Simulation summary

| crystal | symmetry | method | result |
|---|---|---|---|
| V2IrC | R3m, no. 160 | r2SCAN | shear modulus 156 GPa; elastic modulus (E) 398 GPa; ν 0.27; crystallographic density D_x 11.2 g/cc; modulus of hydrostatic compression 291 GPa; universal anisotropy index A^U 0.12 |
| Rb2KHoF6 | P21/c, no. 14 | r2SCAN | m_e* 0.54 m0 |
| YPd3Ge2 | P63/mmc, no. 194 | r2SCAN | principal EFG component V_zz at the Y site -2.45 ×10²¹ V/m²; asymmetry parameter of the electric field gradient at Y 0.00; principal EFG component V_zz at the Ge site 5.32 ×10²¹ V/m²; asymmetry parameter of the electric field gradient at Ge 0.00; magnitude of C_Q(Ge) 25.2 MHz; position of the highest-frequency peak in the germanium NQR spectrum 4.20 MHz |
| Chevrel phase LiMo6S8 | - | r2SCAN | ⟨V_Bader⟩(Li) 4.4 Å3; ⟨V_Bader⟩(Mo) 13.1 Å3; ⟨V_Bader⟩(S) 23.8 Å3 |
| LaPt2InSi | P4/nmm, no. 129 | r2SCAN | ρλ along the worst axis 17.3 ×10⁻¹⁶ Ω m² |
| Ta2Nb2Pd | Fmmm, no. 69 | r2SCAN | reflectivity at 450 nm 53 %; reflectivity at 550 nm 59 %; reflectivity at 633 nm 63 %; reflectivity at 650 nm 63 % |
| C20H24Br2N8O6S2 | P-1, no. 2 | r²SCAN+rVV10 | magnitude of C_Q(Br) 559 MHz; position of the highest-frequency peak in the bromine NQR spectrum 280 MHz |
| Ca2Mg3Sn4 | Cmce | r2SCAN | volume-normalised absorption cross-section of a small spherical particle in water over 400–700 nm 18 μm²/μm³; volume-normalised absorption cross-section of a small spherical particle in water over 700–1350 nm 5.5 μm²/μm³ |
| CaAgP | Pnma, no. 62 | r2SCAN | principal EFG component V_zz at the Ca site 0.83 ×10²¹ V/m²; asymmetry parameter of the electric field gradient at Ca 0.36; magnitude of C_Q(Ca) 0.815 MHz; position of the highest-frequency peak in the calcium NQR spectrum 0.172 MHz; principal EFG component V_zz at the Ag site -2.66 ×10²¹ V/m²; asymmetry parameter of the electric field gradient at Ag 0.94 |
| Sc2TiAgN | P4/mmm, no. 123 | r2SCAN | calculated band-gap energy 0.00 eV |
| MgZrRhIr | F-43m | r2SCAN | ⟨V_Bader⟩(Mg) 5.1 Å3; ⟨V_Bader⟩(Zr) 12.3 Å3; ⟨V_Bader⟩(Rh) 21.6 Å3; ⟨V_Bader⟩(Ir) 25.8 Å3 |
| CsSrNpCl6 | P-31c | r²SCAN+U | average volume per atom 39.8 Å^3/atom |